DFT results

monoclinic BaZn2Al2Ga3 in #8 by HSEsol (remark: doubtful: it includes the strain energy of another functional's geometry) -> ΔH_mix relative to BaZn2Al5 (Immm) and BaZn2Ga5 (Immm) -7.240 meV/atom